Within GGA-PBEsol, the (010) facet of TaB (tantalum monoboride) in #63 (same orientation, cut at a different position) is found to have a surface energy per unit area of 4.1 J/m². Within r²SCAN, the (10-10) facet of K<sub>2</sub>LiMnH<sub>6</sub> (potassium lithium manganese hydride) in #164 is found to have a surface energy per unit area of 0.2 J/m².